Calculations on cubic SbAl3N4 (space group P-43m, No. 215) with PBE (remark: doubtful: it includes the strain energy of another functional's geometry) yield a ΔE_f of -0.55 eV/atom.